Crystal  Symmetry  System  Method  Result
tetragonal FeZr2  -  [001]–[110] shear strain: +1.12%  r2SCAN  mean nearest-neighbour distance 2.688 Å; d_min(Fe–first shell) 2.684 Å; longest Fe bond length in the first coordination shell 2.875 Å
4H-Ge  -  +4.5% biaxial (0001) strain at constant perpendicular cell length  PBEsol  mean nearest-neighbour distance 2.495 Å; d_min(Ge–first shell) 2.479 Å; longest Ge bond length in the first coordination shell 2.538 Å
19H-SiC  -  +1% biaxial (10-10) strain at constant perpendicular cell length  r2SCAN  mean nearest-neighbour distance 1.891 Å; d_min(C–first shell) 1.890 Å; longest C bond length in the first coordination shell 1.911 Å
PbPtTh  P-62m, No. 189  keeping the ThCoPb lattice  r2SCAN  mean nearest-neighbour distance 2.883 Å; average Pt-site bond length (9 nearest neighbors) 2.943 Å
Mo2W2Te5SSe2  Cm, No. 8  +2.4% biaxial (100) strain at constant perpendicular cell length  r2SCAN+rVV10  mean nearest-neighbour distance 2.599 Å; d_min(Te–first shell) 2.722 Å; longest Te bond length in the first coordination shell 2.760 Å
NbVTaCN2  Amm2, No. 38  +3% biaxial (010) strain at constant perpendicular cell length  r2SCAN  mean nearest-neighbour distance 2.091 Å; d_min(Ta–first shell) 2.198 Å; longest Ta bond length in the first coordination shell 2.218 Å
PtSe2  -  sheet, +2.4% uniaxial strain in its plane, at right angles to a shortest lattice vector, other dimensions held  PBEsol  mean nearest-neighbour distance 2.504 Å; thickness excluding van der Waals radii 2.542 Å; d_min(Pt–first shell) 2.504 Å; longest Pt bond length in the first coordination shell 2.517 Å
GeSe  -  free-standing 2D crystal, uniaxial strain εyy = +1.6%, y in-plane and ⊥ shortest lattice vector  PBE  mean nearest-neighbour distance 2.565 Å; thickness excluding van der Waals radii 1.436 Å; d_min(Se–first shell) 2.565 Å; longest Se bond length in the first coordination shell 2.582 Å; transverse in-plane strain ε_trans -0.307 %